First-principles data

At the r2SCAN+rVV10 level, calcium dichloride (P4_2/mnm, no. 136) shows an electrons per atom (filled shells, Cl 3p) of 5.8 and a band centre from the valence band top (filled shells, Cl 3p) of -1.25 eV.
At the DFT (r2SCAN) level, Ca2Pt3Au4 (Fmmm, no. 69) shows a unscreened plasma energy of free electrons of 4.24 eV, a least unscreened plasma energy over polarisations of 3.99 eV, a plasmonic quality −ε1/ε2 at 633 nm of 0.29, a sunlight absorbed by an opaque piece of 39 %, a daylight through a 10 nm film of 24 % and a width of hyperbolic range of 0.00 eV.
At the DFT (r2SCAN) level, CsCl-type LaTl (Pm-3m, no. 221) shows a formation energy of -0.5 eV/atom.
According to DFT (r2SCAN), RbLaTiO4 (P4/nmm) has a distance to the next valence band of 0.11 eV.
At the DFT (r2SCAN) level, Nb4AuC2O (P-6m2) shows a volume of 13 Å³/atom.
At the DFT (r2SCAN) level, CeReB4 (Pbam, no. 55) shows a states at the Fermi level of 0.32 per eV per atom.
According to hybrid DFT (HSE06), Ra2YbBiO6 (Fm-3m, no. 225) has a calculated band gap of 3.2 eV.
According to r2SCAN+rVV10 shifted to the HSE06 gap, Rb3Ce2TbS6 (C2/m) has a refractive index at long wavelengths of 2.00, an electronic permittivity of 3.99, a refractive index at 589 nm of 2.05, a birefringence at long wavelengths of 0.087, a birefringence at 589 nm of 0.102 and a Abbe number of 23.